{"compound": "aminated (001)-oriented monoclinic HfO2 with surface densities of 3.8 nm⁻² for bridging NH2 and 3.8 nm⁻² for bridging OH", "system": "O atom (bonded to Ru, and to Hf of the surface) of intact adsorbed RuO4, surface coverage 0.95 nm⁻²", "method": "HSE06 ΔSCF on r²SCAN+rVV10 geometries", "remark": "not checked against measurements; the surface is metastable, as it has a lower form; less sure, as electrons probably drifted into a level that the hole pulls down", "O 1s core-level shift (CLS) from the line of O bound to Ru in gas-phase RuO4 [eV]": -2.36}